When Rb2YZn3F12 [R-3m] is calculated with DFT-r2SCAN, the width of hyperbolic range is 0.80 eV and the mean interband ε2 from 800 to 2500 nm is 1.7. We ran DFT-r2SCAN on Nb2W3Mo2 [R-3m] and found that its width of hyperbolic range is 0.00 eV and its mean interband ε2 from 800 to 2500 nm is 38. When Mg6Rh2Ag [P4_2/mnm] is calculated with DFT-r2SCAN, the width of hyperbolic range is 0.00 eV and the mean interband ε2 from 800 to 2500 nm is 38. We ran DFT-r2SCAN on Sc6As3P2Te [C2/m] and found that its width of hyperbolic range is 0.00 eV and its mean interband ε2 from 800 to 2500 nm is 5.2.